Calculated properties

hydroxylated (-111) surface of monoclinic ZrO2 with 4.5 bridging OH groups per nm², surface Zr atom (bonded to 7 O; 1.5 Å below the adsorbate-free surface's top heavy atom) beside reacted benzotriazole (split into C6H4N3 (on Zr) and H (on O)), surface coverage 0.75 nm⁻²; r²SCAN ΔSCF on r²SCAN+rVV10 geometries (remark: its lab check passed, but had no case like this; its calibration, in a metal, may not carry over; other products may be lower; less sure for a transition metal in a compound); core-level Zr 3d5/2 binding energy (from the vacuum level of the adsorbate-free surface, calibrated to one measured line): 185.87 eV